{"compound": "BiSb3S4Te2", "space_group": "Cm", "method": "PBEsol+D3", "remark": "doubtful: it includes the strain energy of another functional's geometry", "energy of formation [eV per atom]": -0.3}
{"compound": "Cs2TiCl4Br2", "space_group": "C2/m", "method": "vdW-DF2", "energy of formation [eV per atom]": -2.0}
{"compound": "K2LiSb", "space_group": "F-43m", "method": "HSE", "energy of formation [eV per atom]": -0.4}
{"compound": "Ta2CN", "space_group": "Amm2", "method": "GGA-PBEsol", "energy of formation [eV per atom]": -0.8}
{"compound": "NbMoSSe3", "space_group": "P3m1", "method": "rVV10", "energy of formation [eV per atom]": -0.8}
{"compound": "GeSn10C", "space_group": "P3m1", "method": "GGA-PBEsol", "energy of formation [eV per atom]": 0.3}
{"compound": "V3Te", "space_group": "Pm-3m", "method": "MS0", "energy of formation [eV per atom]": -0.1}
{"compound": "Cs4BiSb3N4", "space_group": "Cm", "method": "r²SCAN", "energy of formation [eV per atom]": -0.3}
{"compound": "BaGa3Mg", "space_group": "I4mm", "method": "GGA-PBEsol", "energy of formation [eV per atom]": -0.4}
{"compound": "RbKNa4H6", "space_group": "C2/m", "method": "GGA-PBEsol", "energy of formation [eV per atom]": -0.2}
{"compound": "Sr4O3", "space_group": "P-43m", "method": "GGA-PBEsol", "energy of formation [eV per atom]": -2.2}
{"compound": "Sr2Al2O5", "space_group": "C2/m", "method": "r²SCAN", "energy of formation [eV per atom]": -3.2}
{"compound": "Na2CaCl4", "space_group": "Cmmm", "method": "WC", "energy of formation [eV per atom]": -2.1}
{"compound": "Ag2CdSnSe2Te2", "space_group": "Fmm2", "method": "PET-MAD-S 1.6 (machine-learned potential)", "energy of formation [eV per atom]": -0.3}
{"compound": "Pd3TeS2Se3", "space_group": "P3m1", "method": "r2SCAN+rVV10", "remark": "doubtful: it includes the strain energy of another functional's geometry", "energy of formation [eV per atom]": -0.3}
{"compound": "ReSTe", "space_group": "P-6m2", "method": "rVV10", "energy of formation [eV per atom]": 0.0}
{"compound": "Ba2InO4", "space_group": "I4/mmm", "method": "HSE", "energy of formation [eV per atom]": -2.0}
{"compound": "GaAl3P3N", "space_group": "Amm2", "method": "r2SCAN+SOC", "energy of formation [eV per atom]": -0.6}
{"compound": "In2GaAlSb4", "space_group": "R3m", "method": "HSE", "energy of formation [eV per atom]": -0.2}
{"compound": "YPd5Si", "space_group": "P4/mmm", "method": "HSE", "energy of formation [eV per atom]": -1.0}
{"compound": "BaCaZn2Sn2", "space_group": "P-3m1", "method": "HSE", "energy of formation [eV per atom]": -0.6}
{"compound": "SrTlB2O6", "space_group": "R-3", "method": "OFR2", "energy of formation [eV per atom]": -2.0}
{"compound": "CsCaP", "space_group": "P4/nmm", "method": "PET-OMat-S (machine-learned potential)", "energy of formation [eV per atom]": -0.8}
{"compound": "CaTiZnGa", "space_group": "F-43m", "method": "MACE-MPA-0 (machine-learned potential)", "energy of formation [eV per atom]": -0.1}
{"compound": "Li2ThBr6", "space_group": "P-31m", "method": "rVV10", "energy of formation [eV per atom]": -1.9}
{"compound": "TiRu2", "space_group": "P-6m2", "method": "PET-OMAD-S (machine-learned potential)", "energy of formation [eV per atom]": -0.1}
{"compound": "TiCu3S4", "space_group": "I-42m", "method": "r2SCAN+SOC", "remark": "doubtful: it includes the strain energy of another functional's geometry", "energy of formation [eV per atom]": -0.8}
{"compound": "Hf3Se4Te2", "space_group": "C2/m", "method": "rVV10", "energy of formation [eV per atom]": -1.1}
{"compound": "Zr3Rh2In3", "space_group": "P-62m", "method": "MS2", "energy of formation [eV per atom]": -0.7}
{"compound": "TaSn3Se8", "space_group": "P2/m", "method": "r2SCAN+D3(BJ)", "energy of formation [eV per atom]": -0.5}
{"compound": "W3Al", "space_group": "Pm-3n", "method": "GGA-PBEsol", "energy of formation [eV per atom]": -0.1}
{"compound": "CdZnPb2Sb4", "space_group": "I-4", "method": "LDA", "energy of formation [eV per atom]": 0.1}